DFT results

ScNaRb2Br6 (I4/m) | r2SCAN + SOC | valence-band spin-splitting energy 0.00 meV | VB spin-splitting coefficient α 0.00 eV Å | spin-orbit-induced spin splitting in the conduction band 0.00 meV | conduction-band spin-splitting coefficient α 0.00 eV Å
BiAc2H3 (C2/m) | r2SCAN + SOC | valence-band spin-splitting energy 0.00 meV | VB spin-splitting coefficient α 0.00 eV Å | spin-orbit-induced spin splitting in the conduction band 0.00 meV | conduction-band spin-splitting coefficient α 0.00 eV Å
Ag2NaBr3 (I4/mmm) | r2SCAN + SOC | valence-band spin-splitting energy 0.00 meV | VB spin-splitting coefficient α 0.00 eV Å | spin-orbit-induced spin splitting in the conduction band 0.00 meV | conduction-band spin-splitting coefficient α 0.00 eV Å
Ga3ScN4 (Cm) | r2SCAN + SOC | valence-band spin-splitting energy 0.00 meV | spin-orbit-induced spin splitting in the conduction band 0.00 meV
LiNaK2Se2 (Ibam) | r2SCAN + SOC | valence-band spin-splitting energy 0.00 meV | VB spin-splitting coefficient α 0.00 eV Å | spin-orbit-induced spin splitting in the conduction band 0.00 meV | conduction-band spin-splitting coefficient α 0.00 eV Å
ReK2RbCs2O6 (C2/m) | r2SCAN + SOC | valence-band spin-splitting energy 0.00 meV | VB spin-splitting coefficient α 0.00 eV Å | spin-orbit-induced spin splitting in the conduction band 0.00 meV | conduction-band spin-splitting coefficient α 0.00 eV Å
C7H4Ag2O6S (C2/c) | r2SCAN + SOC | valence-band spin-splitting energy 0.00 meV | VB spin-splitting coefficient α 0.00 eV Å | spin-orbit-induced spin splitting in the conduction band 0.00 meV | conduction-band spin-splitting coefficient α 0.00 eV Å
Rb3As (P63/mmc) | r2SCAN + SOC | valence-band spin-splitting energy 0.00 meV | VB spin-splitting coefficient α 0.00 eV Å | spin-orbit-induced spin splitting in the conduction band 0.00 meV | conduction-band spin-splitting coefficient α 0.00 eV Å
RaAl2S4 (Cccm) | r2SCAN + SOC | valence-band spin-splitting energy 0.00 meV | VB spin-splitting coefficient α 0.00 eV Å | spin-orbit-induced spin splitting in the conduction band 0.00 meV | conduction-band spin-splitting coefficient α 0.00 eV Å
Cu2Ba5S6 (Pbam) | r2SCAN + SOC | valence-band spin-splitting energy 0.00 meV | VB spin-splitting coefficient α 0.00 eV Å | spin-orbit-induced spin splitting in the conduction band 0.00 meV | conduction-band spin-splitting coefficient α 0.00 eV Å
Tl2GaPaF8 (I-4m2) | r2SCAN + SOC | valence-band spin-splitting energy 0.00 meV | spin-orbit-induced spin splitting in the conduction band 0.00 meV
Sr3SbP (Pnma) | r2SCAN + SOC | valence-band spin-splitting energy 0.00 meV | VB spin-splitting coefficient α 0.00 eV Å | spin-orbit-induced spin splitting in the conduction band 0.00 meV | conduction-band spin-splitting coefficient α 0.00 eV Å